Computed values

We ran HSE06 on a (010)-oriented surface of alpha-LaB₃O₆ (top layer 2 B, then 2 O, from the bulk band edges) and found that its electron affinity is 0.83 eV.

When substitutional Cl on the O site in Mg₅(BO₃)₃F (space group #62) (8d: 0.01, 0.14, 0.81) is calculated with r²SCAN with HSE06 band edges, the transition level above valence band (+1/-1) is 5.11 eV and the transition level below conduction band (+1/-1) is 2.15 eV.

When ordered TbSI₀.₅Br₀.₅ (space group #25) is calculated with r²SCAN+rVV10 (remark: 4f levels left out), the exfoliation energy is 12.4 meV/Å², the exfoliation energy is 46 meV/atom, the layer ionisation energy is 6.96 eV, the layer electron affinity is 3.79 eV and the layer thickness between outermost nuclei is 6.47 Å.

We ran r²SCAN+rVV10 with HSE06 band edges on an In monovacancy in K₂LiInAs₂ (space group #64) and found that its transition level above valence band (+2/+1) is 0.19 eV, its transition level below conduction band (+2/+1) is 1.22 eV, its transition level above valence band (-2/-3) is 0.80 eV and its transition level below conduction band (-2/-3) is 0.61 eV.

We ran HSE06 on a Na-on-Sb antisite defect in monoclinic NaSbS₂ (remark: further charges may be stable) and found that its transition level above valence band (0/-2) is 0.25 eV and its transition level below conduction band (0/-2) is 1.32 eV.

When substitutional Sb on the Ge site in ordered ZnGe₀.₅Si₀.₅P₂ (space group #82) is calculated with r²SCAN with HSE06 band edges, the zero phonon line (hole capture at charge 0) is 1.51 eV, the relaxation energy (hole capture at charge 0) is 0.24 eV, the mean phonon energy (hole capture at charge 0) is 34 meV, the lower bound on the Huang Rhys factor (hole capture at charge 0) is 7.0, the classical barrier to nonradiative capture (hole capture at charge 0) is 1.70 eV and the emission peak if radiative (hole capture at charge 0) is 1.28 eV.

We ran r²SCAN+rVV10 with HSE06 band edges on a Hg monovacancy in Hg₃BeTe₄ (space group #121) (site 2a: 0 0 0) and found that its transition level above valence band (0/-1) is 0.02 eV, its transition level below conduction band (0/-1) is 0.85 eV, its transition level above valence band (-1/-2) is 0.07 eV and its transition level below conduction band (-1/-2) is 0.79 eV.

We ran r2SCAN on a (110)-oriented surface of ScPdPtGa (space group #216) (top layer ScPdPtGa, then ScPdPtGa) and found that its tensile surface stress averaged over directions is 2.7 N/m.